Computed values

[r²SCAN] Y6AgS5 [#12]: Ag 4d PDOS at EF (states/eV/Ag atom) = 0.029, Y 4d PDOS at EF (states/eV/Y atom) = 0.60, S 3p PDOS at EF (states/eV/S atom) = 0.071
[r²SCAN] Ti2VGaC [#123]: Ti 3d PDOS at EF (states/eV/Ti atom) = 0.47, V 3d PDOS at EF (states/eV/V atom) = 0.26, Ga 4s PDOS at EF (states/eV/Ga atom) = 0.002, Ga 4p PDOS at EF (states/eV/Ga atom) = 0.037, C 2p PDOS at EF (states/eV/C atom) = 0.015
[r²SCAN] EuThGe2O7 [C2]: O 2p PDOS at EF (states/eV/O atom) = 0.001
[r²SCAN] Ti12CuAl3 [#123]: Ti 3d PDOS at EF (states/eV/Ti atom) = 1.00, Cu 3d PDOS at EF (states/eV/Cu atom) = 0.13, Al 3p PDOS at EF (states/eV/Al atom) = 0.12
[r²SCAN] Ni2AuAl [Pmmn]: Ni 3d PDOS at EF (states/eV/Ni atom) = 0.53, Au 5d PDOS at EF (states/eV/Au atom) = 0.11, Al 3p PDOS at EF (states/eV/Al atom) = 0.25
[r²SCAN] AgInGa4 [#12]: Ag 4d PDOS at EF (states/eV/Ag atom) = 0.069, In 5s PDOS at EF (states/eV/In atom) = 0.14, In 5p PDOS at EF (states/eV/In atom) = 0.28, Ga 4s PDOS at EF (states/eV/Ga atom) = 0.11, Ga 4p PDOS at EF (states/eV/Ga atom) = 0.29
[r²SCAN] AgInGaBi [F-43m]: Ag 4d PDOS at EF (states/eV/Ag atom) = 0.020, In 5s PDOS at EF (states/eV/In atom) = 0.052, In 5p PDOS at EF (states/eV/In atom) = 0.23, Ga 4s PDOS at EF (states/eV/Ga atom) = 0.042, Ga 4p PDOS at EF (states/eV/Ga atom) = 0.15, Bi 6s PDOS at EF (states/eV/Bi atom) = 0.019
[r²SCAN] Rh7Ir5 [#65]: Rh 4d PDOS at EF (states/eV/Rh atom) = 1.09, Ir 5d PDOS at EF (states/eV/Ir atom) = 0.99
[r²SCAN] La5Cu2 [#15]: La 5d PDOS at EF (states/eV/La atom) = 1.06, La 4f PDOS at EF (states/eV/La atom) = 0.11, Cu 3d PDOS at EF (states/eV/Cu atom) = 0.090
[r²SCAN] LaMg5Zn2 [#71]: La 5d PDOS at EF (states/eV/La atom) = 1.15, La 4f PDOS at EF (states/eV/La atom) = 0.098, Zn 3d PDOS at EF (states/eV/Zn atom) = 0.005
[r²SCAN] HfRhP [#11]: Hf 5d PDOS at EF (states/eV/Hf atom) = 0.38, Rh 4d PDOS at EF (states/eV/Rh atom) = 0.23, P 3p PDOS at EF (states/eV/P atom) = 0.071
[r²SCAN] ScRu3Ga4 [#51]: Sc 3d PDOS at EF (states/eV/Sc atom) = 0.66, Ru 4d PDOS at EF (states/eV/Ru atom) = 0.50, Ga 4s PDOS at EF (states/eV/Ga atom) = 0.049, Ga 4p PDOS at EF (states/eV/Ga atom) = 0.15
[r²SCAN] Na2PdAuIn4 [Amm2]: Pd 4d PDOS at EF (states/eV/Pd atom) = 0.19, Au 5d PDOS at EF (states/eV/Au atom) = 0.071, In 5s PDOS at EF (states/eV/In atom) = 0.079, In 5p PDOS at EF (states/eV/In atom) = 0.51